Simulation summary

compound  case  theory  remark  result
asymmetric 52.2° grain boundary (3 -4 0)/(2 -11 10) (Σ75) in bcc Mo  -  LAK + Landauer transport  the same calculation in r2SCAN missed its lab check  resistance-area product 0.999 fΩ m²; mean electron reflectance with the (3 4̄ 0) grain as the incident side 53.5 %; mean electron reflectance with the (2 1̄1 10) grain as the incident side 52.8 %; specific Landauer conductance (per unit area) 0.5323 ×10¹⁵ S/m²
planar fault with fault vector ≈ [0.7 -0.7 0.5] obtained by relaxing the 1/2[1 1̄ 1](1 1 0) APB in CsCl-type RhAl  -  LAK + Landauer transport  the same calculation in r2SCAN missed its lab check on pure metals' clean boundaries; it slid to another displacement vector as it relaxed  resistance-area product 3.68 fΩ m²; R̄ 59.4 %; specific Landauer conductance (per unit area) 0.1615 ×10¹⁵ S/m²
the hcp Ru(0001) / 3.5 C atoms per nm² / hcp Ru(0001) junction  listed from the bottom up, close-packed rows parallel  PBEsol + Landauer transport  the same calculation in r2SCAN missed its lab check on sharp joins of pure metals; an idealized interface  resistance-area product 0.406 fΩ m²; R̄ 40.7 %; specific Landauer conductance (per unit area) 1.002 ×10¹⁵ S/m²
the Σ33 (118)[1-10] symmetric tilt grain boundary in bcc W  -  LAK + Landauer transport  the same calculation in r2SCAN missed its lab check  resistance-area product 1.11 fΩ m²; R̄ 46.2 %; specific Landauer conductance (per unit area) 0.4176 ×10¹⁵ S/m²